Crystal & Symmetry & Theory & Calculated difference between the lowest direct and fundamental band gaps (E_dir − E_g) in DD-RSH-CAM [eV] \\
\hline
CdGeN2 & Pna21 & DD-RSH-CAM with spin-orbit coupling & 0.00 \\
Lu3AlO6 & R-3 & DD-RSH-CAM with spin-orbit coupling & 0.17 \\
SrMg2Sb2 & P-3m1 & DD-RSH-CAM with spin-orbit coupling & 0.73 \\
Li2SnSe3 & Cc & DD-RSH-CAM with spin-orbit coupling & 0.00 \\
CaAl2Se4 & Cccm & DD-RSH-CAM with spin-orbit coupling & 0.17 \\
Ba2ThSe4 & Pbam & DD-RSH-CAM with spin-orbit coupling & 0.00 \\
Sr6ScAl(BO3)6 & R-3 & DD-RSH-CAM with spin-orbit coupling & 0.04 \\
HgCd2S3 & Cc & DD-RSH-CAM with spin-orbit coupling & 0.00 \\
Mg2In2S5 & P-3m1 & DD-RSH-CAM with spin-orbit coupling & 0.00 \\
CdBeS2 & Pna21 & DD-RSH-CAM with spin-orbit coupling & 0.00 \\
chalcopyrite CuGaS2 & - & DD-RSH-CAM with spin-orbit coupling & 0.00 \\
B3 BeTe & - & DD-RSH-CAM with spin-orbit coupling & 1.78 \\
CdCN2 & R-3m & DD-RSH-CAM with spin-orbit coupling & 0.02 \\
ZnCrO4 & Cmcm & DD-RSH-CAM with spin-orbit coupling & 0.00 \\
SrSiTeO6 & P312 & DD-RSH-CAM with spin-orbit coupling & 0.13 \\
K2Zn3SiAs4 & C222 & DD-RSH-CAM with spin-orbit coupling & 0.00 \\